| Compound | Space group | System | Method | Theoretical widest gap in the density of states around E$_{F}$ [eV] | Theoretical HOMO-LUMO gap [eV] |
|---|---|---|---|---|---|
| In$_{6}$NPAs$_{4}$ | C2 | Fe substituting for In (site 3 of 3), sublattice concentration 1/24 | Hartree-Fock | 2.574 | 2.574 |